Calculated properties

DFT-PBEsol predicts that a neutral cadmium vacancy (site 3 of 3) in Cd3ZnSe2Te2 [Pm] (32-atom supercell, referenced to the pure elements) has a defect formation enthalpy ΔHf of 2.47 eV. DFT-HSE06 predicts that a neutral nitrogen vacancy in Hf4ZnAlN2 [P-6m2] (32-atom supercell, referenced to the pure elements) (remark: doubtful: it includes the strain energy of another functional's geometry) has a defect formation enthalpy ΔHf of 4.57 eV.